Calculated properties

Crystal  System  Functional  Remark  Result
step in which adsorbed Ir(CH$_2$CHCHCH$_2$) and adsorbed O react to give adsorbed Ir(CH$_2$CHCCH$_2$) and adsorbed OH on Ir(111)  -  harmonic transition-state theory on optB88-vdW//rev-vdW-DF2  the same calculation in rev-vdW-DF2 missed its lab check on barriers  common logarithm of the rate constant of the forward reaction in s⁻¹ per site, at 200 °C and unit coverages -4.1; common logarithm of the rate constant of the forward reaction in s⁻¹ per site, at 300 °C and unit coverages -1.2; common logarithm of the rate constant of the forward reaction in s⁻¹ per site, at 400 °C and unit coverages 0.9; log10(k$_{rev}$/s⁻¹) at 300 °C, per site at unit coverages 3.5
CH$_3$C(CH$_3$)N* → CH$_3$C(CH$_2$)N* + H* on Co/Si-terminated CoSi(100)  -  harmonic transition-state theory on r²SCAN+rVV10//rev-vdW-DF2  the same calculation in rev-vdW-DF2 missed its lab check on barriers; the slab's lower magnetic state isn't used  log10 of the forward rate coefficient in s⁻¹ at 200 °C 2.0; log10 of the forward rate coefficient in s⁻¹ at 300 °C 3.7; log10 of the forward rate coefficient in s⁻¹ at 400 °C 4.9
the reaction Al(CH3)(Cp)* → Al(Cp)* + CH3* on Al/Co-terminated CoAl(110)  -  harmonic transition-state theory on r²SCAN+rVV10//rev-vdW-DF2  the same calculation in rev-vdW-DF2 missed its lab check on barriers; the slab's lower magnetic state isn't used  log10 of the forward rate coefficient in s⁻¹ at 200 °C 0.5; log10 of the forward rate coefficient in s⁻¹ at 300 °C 2.5; log10 of the forward rate coefficient in s⁻¹ at 400 °C 3.8; log10(k$_{rev}$/s⁻¹) at 300 °C, per site at unit coverages 4.6
SiN* → N* + Si* on Al-terminated Al$_3$Ti(110)  -  harmonic transition-state theory on optB88-vdW//rev-vdW-DF2  the same calculation in rev-vdW-DF2 missed its lab check on barriers  log10 of the forward rate coefficient in s⁻¹ at 200 °C 7.2; log10 of the forward rate coefficient in s⁻¹ at 300 °C 8.1; log10 of the forward rate coefficient in s⁻¹ at 400 °C 8.8; log10(k$_{rev}$/s⁻¹) at 300 °C, per site at unit coverages 8.3
the reaction CHCHCHC* → CHCHC* + CH* on Ru/Si-terminated CsCl-type RuSi(110)  -  harmonic transition-state theory on rev-vdW-DF2  this method missed its lab check on barriers  log10 of the forward rate coefficient in s⁻¹ at 200 °C -2.6; log10 of the forward rate coefficient in s⁻¹ at 300 °C 0.2; log10 of the forward rate coefficient in s⁻¹ at 400 °C 2.1; log10(k$_{rev}$/s⁻¹) at 300 °C, per site at unit coverages 2.5
hydrogen transfer from CHNH$_2$* to the Sc/Si-terminated ScSi(010) surface (c < a < b axis convention) to give CHNH* and H*  -  harmonic transition-state theory on optB88-vdW//rev-vdW-DF2  the same calculation in rev-vdW-DF2 missed its lab check on barriers  log10 of the forward rate coefficient in s⁻¹ at 200 °C 7.0; log10 of the forward rate coefficient in s⁻¹ at 300 °C 8.2; log10 of the forward rate coefficient in s⁻¹ at 400 °C 9.0; log10(k$_{rev}$/s⁻¹) at 300 °C, per site at unit coverages -0.5
the reaction Al(acac)* → Al* + acac* on Mo(321)  acac: acetylacetonate  harmonic transition-state theory on rev-vdW-DF2  this method missed its lab check on barriers; the saddle has no imaginary mode on a rigid slab; DFT didn't follow the whole path  log10 of the forward rate coefficient in s⁻¹ at 200 °C 3.6; log10 of the forward rate coefficient in s⁻¹ at 300 °C 5.1; log10 of the forward rate coefficient in s⁻¹ at 400 °C 6.2; log10(k$_{rev}$/s⁻¹) at 300 °C, per site at unit coverages 3.9
surface reaction cyclo[CH(SiH$_2$)CHCHCHCH](ads) → Cp(ads) + SiH$_2$(ads) on Si-terminated PtSi(011) in the b < a < c setting  -  harmonic transition-state theory on RPBE//rev-vdW-DF2  a much lower path may exist  log10 of the forward rate coefficient in s⁻¹ at 200 °C 4.2; log10 of the forward rate coefficient in s⁻¹ at 300 °C 6.0; log10 of the forward rate coefficient in s⁻¹ at 400 °C 7.2; log10(k$_{rev}$/s⁻¹) at 300 °C, per site at unit coverages 8.6
the reaction CHCO* → CHC* + O* on Rh(111) precovered with 6.0 O per nm²  1.01 nm² cell  harmonic transition-state theory on r²SCAN+rVV10//rev-vdW-DF2  the same calculation in rev-vdW-DF2 missed its lab check on clean surfaces' barriers; the barrier may be too high, as the path starts above the reactants' lowest state; the layer rearranges into a higher form than its reference, and a lower one may exist; the slab's lower magnetic state isn't used  log10 of the forward rate coefficient in s⁻¹ at 200 °C -14.2; log10 of the forward rate coefficient in s⁻¹ at 300 °C -9.5; log10 of the forward rate coefficient in s⁻¹ at 400 °C -6.3; log10(k$_{rev}$/s⁻¹) at 300 °C, per site at unit coverages -2.1
Al(CH$_3$)$_3$Br* + TaBr$_4$* -> Al(CH$_3$)$_2$Br* + Ta(CH$_3$)Br$_4$* on Al-terminated Al$_3$Ta (110)  -  harmonic transition-state theory on r²SCAN+rVV10//rev-vdW-DF2  the same calculation in rev-vdW-DF2 missed its lab check on barriers; only an estimate, as no saddle converged; further bonds break past the saddle  common logarithm of the rate constant of the forward reaction in s⁻¹ per site, at 200 °C and unit coverages -7.9; common logarithm of the rate constant of the forward reaction in s⁻¹ per site, at 300 °C and unit coverages -4.4; common logarithm of the rate constant of the forward reaction in s⁻¹ per site, at 400 °C and unit coverages -1.9; log10(k$_{rev}$/s⁻¹) at 300 °C, per site at unit coverages -2.9
the reaction SiICH2CHCH2* → SiCH2CHCH2* + I* on Si-terminated MnP-type RhSi(011) (axes b < a < c)  -  harmonic transition-state theory on RPBE//rev-vdW-DF2  -  log10 of the forward rate coefficient in s⁻¹ at 200 °C 10.5; log10 of the forward rate coefficient in s⁻¹ at 300 °C 10.9; log10 of the forward rate coefficient in s⁻¹ at 400 °C 11.2; log10(k$_{rev}$/s⁻¹) at 300 °C, per site at unit coverages 8.7
N(CH$_3$)$_2$* → CH$_3$NCH$_2$* + H* on Al/Ir-terminated IrAl(110)  -  harmonic transition-state theory on r²SCAN+rVV10//rev-vdW-DF2  the same calculation in rev-vdW-DF2 missed its lab check on barriers  log10 of the forward rate coefficient in s⁻¹ at 200 °C 10.6; log10 of the forward rate coefficient in s⁻¹ at 300 °C 11.0; log10 of the forward rate coefficient in s⁻¹ at 400 °C 11.3; log10(k$_{rev}$/s⁻¹) at 300 °C, per site at unit coverages 4.5
dissociation step *CH$_3$N(C)CH$_2$CH$_2$NCH → *CH$_3$N(C)CH$_2$CH$_2$N + *CH on the (110) facet of NiAl terminated by both Al and Ni  -  harmonic transition-state theory on optB88-vdW//rev-vdW-DF2  the same calculation in rev-vdW-DF2 missed its lab check on barriers  log10 of the forward rate coefficient in s⁻¹ at 200 °C 3.2; log10 of the forward rate coefficient in s⁻¹ at 300 °C 5.0; log10 of the forward rate coefficient in s⁻¹ at 400 °C 6.2; log10(k$_{rev}$/s⁻¹) at 300 °C, per site at unit coverages 1.5
CO* dissociation to C* and O* on RuAl(100) terminated by Al  -  harmonic transition-state theory on optB88-vdW//rev-vdW-DF2  the same calculation in rev-vdW-DF2 missed its lab check on barriers  log10 of the forward rate coefficient in s⁻¹ at 200 °C 5.3; log10 of the forward rate coefficient in s⁻¹ at 300 °C 6.3; log10 of the forward rate coefficient in s⁻¹ at 400 °C 7.0; log10(k$_{rev}$/s⁻¹) at 300 °C, per site at unit coverages 2.1; log10 of the reactive sticking coefficient at 300 °C -1.7
reaction Ir(cyclo[C(CHCH3)CHCHCHCH])* → Ir* + cyclo[C(CHCH3)CHCHCHCH]* on Si-terminated IrSi(011) (axes b < a < c)  -  harmonic transition-state theory on rev-vdW-DF2  this method missed its lab check on barriers; the saddle is mainly another motion than the bond's breaking  log10 of the forward rate coefficient in s⁻¹ at 200 °C -5.4; log10 of the forward rate coefficient in s⁻¹ at 300 °C -2.2; log10 of the forward rate coefficient in s⁻¹ at 400 °C 0.0; log10(k$_{rev}$/s⁻¹) at 300 °C, per site at unit coverages 11.1
reaction cyclo[CH(Si)CHCHCHCH]* → (Cp)* + Si* on Si-terminated ZrSi2(021) (axes c < a < b)  -  harmonic transition-state theory on RPBE//rev-vdW-DF2  the saddle has no imaginary mode on a rigid slab  log10 of the forward rate coefficient in s⁻¹ at 200 °C 7.0; log10 of the forward rate coefficient in s⁻¹ at 300 °C 7.9; log10 of the forward rate coefficient in s⁻¹ at 400 °C 8.5; log10(k$_{rev}$/s⁻¹) at 300 °C, per site at unit coverages 9.2
reaction Ti(CH3CH(CH3)OH)N* → TiN* + CH3CH(CH3)OH* on N/Ti-terminated TiN(100)  -  harmonic transition-state theory on optB88-vdW//rev-vdW-DF2  the same calculation in rev-vdW-DF2 missed its lab check on barriers  log10 of the forward rate coefficient in s⁻¹ at 200 °C 7.5; log10 of the forward rate coefficient in s⁻¹ at 300 °C 8.3; log10 of the forward rate coefficient in s⁻¹ at 400 °C 8.9; log10(k$_{rev}$/s⁻¹) at 300 °C, per site at unit coverages 12.1
dissociation step *Rh(C$_2$H$_5$)F → *RhF + *C$_2$H$_5$ on the (110) facet of RhAl terminated by both Al and Rh  -  harmonic transition-state theory on optB88-vdW//rev-vdW-DF2  the same calculation in rev-vdW-DF2 missed its lab check on barriers; further bonds break past the saddle  log10 of the forward rate coefficient in s⁻¹ at 200 °C 4.3; log10 of the forward rate coefficient in s⁻¹ at 300 °C 5.8; log10 of the forward rate coefficient in s⁻¹ at 400 °C 6.9; log10(k$_{rev}$/s⁻¹) at 300 °C, per site at unit coverages 11.4
the reaction SiBrCl3* → SiBrCl2* + Cl* on Si-terminated Mo3Si(110)  -  harmonic transition-state theory on rev-vdW-DF2  this method missed its lab check on barriers; an adsorbed state has a lower form, perhaps behind a barrier; DFT didn't follow the whole path  log10 of the forward rate coefficient in s⁻¹ at 200 °C 10.6; log10 of the forward rate coefficient in s⁻¹ at 300 °C 10.9; log10 of the forward rate coefficient in s⁻¹ at 400 °C 11.1
the reaction CH3CH* → CH3C* + H* on Co/Si-terminated CoSi2(110)  -  harmonic transition-state theory on optB88-vdW//rev-vdW-DF2  the same calculation in rev-vdW-DF2 missed its lab check on barriers; a much lower path may exist  log10 of the forward rate coefficient in s⁻¹ at 200 °C 0.5; log10 of the forward rate coefficient in s⁻¹ at 300 °C 2.8; log10 of the forward rate coefficient in s⁻¹ at 400 °C 4.4; log10(k$_{rev}$/s⁻¹) at 300 °C, per site at unit coverages 5.4
H-transfer step from adsorbed BHCl$_2$ to the Ru(0001) surface, BHCl$_2$* → BCl$_2$* + H*  -  harmonic transition-state theory on optB88-vdW//rev-vdW-DF2  the same calculation in rev-vdW-DF2 missed its lab check on barriers  log10 of the forward rate coefficient in s⁻¹ at 200 °C 12.2; log10 of the forward rate coefficient in s⁻¹ at 300 °C 12.4; log10 of the forward rate coefficient in s⁻¹ at 400 °C 12.6; log10(k$_{rev}$/s⁻¹) at 300 °C, per site at unit coverages 12.2; log10 of the reactive sticking coefficient at 300 °C 0.0
cyclo[CH$_2$CH$_2$CH$_2$CH$_2$CH$_2$CH$_2$CHCH]* → cyclo[CH$_2$CH$_2$CH$_2$CHCH$_2$CH$_2$CHCH]* + H* on Al-terminated θ-CuAl$_2$(001)  -  harmonic transition-state theory on r²SCAN+rVV10//rev-vdW-DF2  the same calculation in rev-vdW-DF2 missed its lab check on barriers  log10 of the forward rate coefficient in s⁻¹ at 200 °C -6.6; log10 of the forward rate coefficient in s⁻¹ at 300 °C -3.3; log10 of the forward rate coefficient in s⁻¹ at 400 °C -1.0; log10(k$_{rev}$/s⁻¹) at 300 °C, per site at unit coverages 2.2; log10 of the reactive sticking coefficient at 300 °C -9.6
decomposition HN(CH$_3$)$_2$* → N(CH$_3$)$_2$* + H* over Al-terminated γ-TiAl(110)  -  harmonic transition-state theory on rev-vdW-DF2  this method missed its lab check on barriers  log10 of the forward rate coefficient in s⁻¹ at 200 °C 4.4; log10 of the forward rate coefficient in s⁻¹ at 300 °C 5.9; log10 of the forward rate coefficient in s⁻¹ at 400 °C 7.1; log10(k$_{rev}$/s⁻¹) at 300 °C, per site at unit coverages 1.8; log10 of the reactive sticking coefficient at 300 °C -1.5
H-transfer step from adsorbed CH$_3$CHO to the Cu(111) surface, CH$_3$CHO* → CH$_3$CO* + H*  -  harmonic transition-state theory on optB88-vdW//rev-vdW-DF2  the same calculation in rev-vdW-DF2 missed its lab check on barriers  log10 of the forward rate coefficient in s⁻¹ at 200 °C 4.3; log10 of the forward rate coefficient in s⁻¹ at 300 °C 5.7; log10 of the forward rate coefficient in s⁻¹ at 400 °C 6.6; log10(k$_{rev}$/s⁻¹) at 300 °C, per site at unit coverages 8.1; log10 of the reactive sticking coefficient at 300 °C -6.9
bond scission in Ta(CH$_3$)$_2$(NH$_3$)Cl$_2$* to give Ta(CH$_3$)(NH$_3$)Cl$_2$* and CH$_3$* on the N-terminated ε-TaN(10-11) slab  -  harmonic transition-state theory on r²SCAN+rVV10//rev-vdW-DF2  the same calculation in rev-vdW-DF2 missed its lab check on barriers  log10 of the forward rate coefficient in s⁻¹ at 200 °C 6.6; log10 of the forward rate coefficient in s⁻¹ at 300 °C 7.6; log10 of the forward rate coefficient in s⁻¹ at 400 °C 8.3; log10(k$_{rev}$/s⁻¹) at 300 °C, per site at unit coverages 0.8
the reaction W(CH3)* → W(CH2)* + H* on W(110)  -  harmonic transition-state theory on RPBE//rev-vdW-DF2  -  log10 of the forward rate coefficient in s⁻¹ at 200 °C 5.2; log10 of the forward rate coefficient in s⁻¹ at 300 °C 6.3; log10 of the forward rate coefficient in s⁻¹ at 400 °C 7.1; log10(k$_{rev}$/s⁻¹) at 300 °C, per site at unit coverages 6.9
CH$_2$C(a) → CH$_2$(a) + C(a), NiSi(111), Ni/Si termination  -  harmonic transition-state theory on RPBE//rev-vdW-DF2  the saddle has no imaginary mode on a rigid slab  log10 of the forward rate coefficient in s⁻¹ at 200 °C -10.2; log10 of the forward rate coefficient in s⁻¹ at 300 °C -6.1; log10 of the forward rate coefficient in s⁻¹ at 400 °C -3.2
Al(C$_2$H$_5$)$_2$I* → Al(C$_2$H$_5$)$_2$* + I* on Al/Sc-terminated Al$_3$Sc(111)  -  harmonic transition-state theory on r²SCAN+rVV10//rev-vdW-DF2  the same calculation in rev-vdW-DF2 missed its lab check on barriers; an adsorbate has partly split; no saddle, as the path falls straight to the products  log10 of the forward rate coefficient in s⁻¹ at 200 °C 11.6; log10 of the forward rate coefficient in s⁻¹ at 300 °C 11.7; log10 of the forward rate coefficient in s⁻¹ at 400 °C 11.8
the reaction SiBrN(CH3)2* → SiN(CH3)2* + Br* on Si-terminated TiSi(210) (axes b < c < a)  -  harmonic transition-state theory on r²SCAN+rVV10//rev-vdW-DF2  the same calculation in rev-vdW-DF2 missed its lab check on barriers  log10 of the forward rate coefficient in s⁻¹ at 200 °C 11.7; log10 of the forward rate coefficient in s⁻¹ at 300 °C 11.9; log10 of the forward rate coefficient in s⁻¹ at 400 °C 12.0; log10(k$_{rev}$/s⁻¹) at 300 °C, per site at unit coverages 11.5
dissociation of adsorbed SiI$_2$ into SiI* and I* on Si-terminated C54 TiSi$_2$(111)  -  harmonic transition-state theory on optB88-vdW//rev-vdW-DF2  the same calculation in rev-vdW-DF2 missed its lab check on barriers  log10 of the forward rate coefficient in s⁻¹ at 200 °C 8.5; log10 of the forward rate coefficient in s⁻¹ at 300 °C 9.2; log10 of the forward rate coefficient in s⁻¹ at 400 °C 9.7; log10(k$_{rev}$/s⁻¹) at 300 °C, per site at unit coverages 8.8; log10 of the reactive sticking coefficient at 300 °C 0.0
the reaction CHCHCHCCH* → CHCHCCH* + CH* on Si-terminated hexagonal MoSi2(10-11)  -  harmonic transition-state theory on RPBE//rev-vdW-DF2  -  log10 of the forward rate coefficient in s⁻¹ at 200 °C -2.1; log10 of the forward rate coefficient in s⁻¹ at 300 °C 0.6; log10 of the forward rate coefficient in s⁻¹ at 400 °C 2.5; log10(k$_{rev}$/s⁻¹) at 300 °C, per site at unit coverages -1.6
SiH$_3$SiH$_2$* fragmentation step giving SiH$_3$* + SiH$_2$* on an Ni(111) slab  -  harmonic transition-state theory on RPBE//rev-vdW-DF2  the path may rise further; a lower path, on which other bonds change too, may exist; only an estimate, as no saddle converged; further bonds break past the saddle  log10 of the forward rate coefficient in s⁻¹ at 200 °C 4.4; log10 of the forward rate coefficient in s⁻¹ at 300 °C 5.7; log10 of the forward rate coefficient in s⁻¹ at 400 °C 6.6; log10(k$_{rev}$/s⁻¹) at 300 °C, per site at unit coverages -0.8